anatase TiO2 by DFT (PBE) → lowest Γ-point phonon frequency excluding acoustic modes (imaginary reported as negative) 111.9 cm-1, average high-frequency dielectric constant 6.662, static refractive index n(0) averaged over directions 2.581, birefringence (n_e − n_o) -0.105; vs observed: electronic permittivity = 6.25 (anatase, single crystal, from square of refractive index), refractive index = 2.55 (anatase, visible), size of the birefringence = 0.073 (anatase, at 589 nm)
LuCuNBr (No. 156) by DFT (PBE) → lowest Γ-point phonon frequency excluding acoustic modes (imaginary reported as negative) -32.03 cm-1
InTlNSb (No. 156) by PBE+D3(BJ) → lowest Γ-point phonon frequency excluding acoustic modes (imaginary reported as negative) 26.87 cm-1
TaMnFe (No. 38) by PET-OMat-S (machine-learned potential) → lowest Γ-point phonon frequency excluding acoustic modes (imaginary reported as negative) 69.38 cm-1
AuAlTe2 (No. 166) by PET-OMAD-S (machine-learned potential) → lowest Γ-point phonon frequency excluding acoustic modes (imaginary reported as negative) 51.10 cm-1
hcp Mg (P63/mmc), -1.5% biaxial strain in the (10-10) plane by DFT (PBE) → lowest Γ-point phonon frequency excluding acoustic modes (imaginary reported as negative) 145.8 cm-1
CoRhAl4 (No. 166) by PET-OMat-S (machine-learned potential) → lowest Γ-point phonon frequency excluding acoustic modes (imaginary reported as negative) 87.21 cm-1
CdI2-type MnI2, pressure: 4 GPa by DFT-LDA (remark: not the ground state) → lowest Γ-point phonon frequency excluding acoustic modes (imaginary reported as negative) 83.95 cm-1
InGaSe2, sheet by DFT (PBEsol) → lowest Γ-point phonon frequency excluding acoustic modes (imaginary reported as negative) 44.59 cm-1
CuAu-ordered In0.5Ga0.5Sb, +2% equibiaxial strain in (001), other strain components zero by DFT-LDA → lowest Γ-point phonon frequency excluding acoustic modes (imaginary reported as negative) 44.47 cm-1
ordered In0.5Ga0.5P (No. 156), (0001) plane strained biaxially by +3% by GFN1-xTB (tight binding) → lowest Γ-point phonon frequency excluding acoustic modes (imaginary reported as negative) 42.49 cm-1
Al3As2Sb (No. 119), +2% equibiaxial strain in (001), other strain components zero by DFT (PBE) → lowest Γ-point phonon frequency excluding acoustic modes (imaginary reported as negative) 74.66 cm-1